Simulation summary

According to r²SCAN+rVV10, HgPd3Te4 (mercury palladium telluride) (space group C2/m) has a bulk modulus of 33 GPa.
According to optB86b-vdW, ordered K1.5Na0.5Bi (space group P-3m1) has a ΔH_f of -0.2 eV atom⁻¹.
At the r²SCAN level, MnAl3Ge (manganese aluminum germanide) (space group Cm) shows a mean atomic volume of 15 Å³ per atom.
At the r²SCAN+rVV10 level, ZrSnSiO6 (space group C2/m) shows an energy above the convex hull of competing phases of 67 meV per atom and an atomisation energy per atom of 6.39 eV atom⁻¹.